DFT results

According to HSE06 hybrid DFT, Sc4C3 (I-43d, no. 220) (-2.4% (110) biaxial strain, out-of-plane dimension fixed) has an average nearest-neighbor distance ⟨dNN⟩ of 2.224 angstrom, a shortest Sc–neighbor distance in the first coordination shell of 2.222 angstrom and a d_max from Sc to its first coordination shell of 2.245 angstrom.

At the HSE06 hybrid DFT level, K2Al2S3Te (C2) (on the lattice of Ag2Al2S3Te) shows an average nearest-neighbor distance ⟨dNN⟩ of 2.386 angstrom and a K-site bond length averaged over the 4 nearest neighbours of 2.964 angstrom.

According to r2SCAN meta-GGA, Au2Sr2PAs (P-6m2, no. 187) (+2.4% strain along [11-20], no Poisson relaxation) has an average nearest-neighbor distance ⟨dNN⟩ of 2.807 angstrom, a shortest Sr–neighbor distance in the first coordination shell of 3.290 angstrom and a d_max from Sr to its first coordination shell of 3.387 angstrom.

According to r2SCAN meta-GGA, Nb3Si5C8 (P3m1, no. 156) (+2.4% strain along [1-100], no Poisson relaxation) has an average nearest-neighbor distance ⟨dNN⟩ of 1.948 angstrom, a shortest Si–neighbor distance in the first coordination shell of 1.884 angstrom and a d_max from Si to its first coordination shell of 1.968 angstrom.

According to DFT (PBEsol), NiPt5Fe6 (Immm, no. 71) (+2% (100) biaxial strain, out-of-plane dimension fixed) has an average nearest-neighbor distance ⟨dNN⟩ of 2.640 angstrom, a shortest Pt–neighbor distance in the first coordination shell of 2.608 angstrom and a d_max from Pt to its first coordination shell of 2.782 angstrom.

According to r2SCAN meta-GGA, WC (I41/amd) (on the lattice of WB) has an average nearest-neighbor distance ⟨dNN⟩ of 2.039 angstrom and a C-site bond length averaged over the 2 nearest neighbours of 2.128 angstrom.

According to HSE06+D3, C5N4 (R3c, no. 161) (+3% (11-20) biaxial strain, out-of-plane dimension fixed) has an average nearest-neighbor distance ⟨dNN⟩ of 1.185 angstrom, a shortest N–neighbor distance in the first coordination shell of 1.148 angstrom and a d_max from N to its first coordination shell of 1.148 angstrom.

According to r²SCAN+rVV10, NiTa2Cl12 (P-1) (-3.6% uniaxial strain along [100], other dimensions held) has an average nearest-neighbor distance ⟨dNN⟩ of 2.326 angstrom, a shortest Ta–neighbor distance in the first coordination shell of 2.258 angstrom and a d_max from Ta to its first coordination shell of 2.459 angstrom.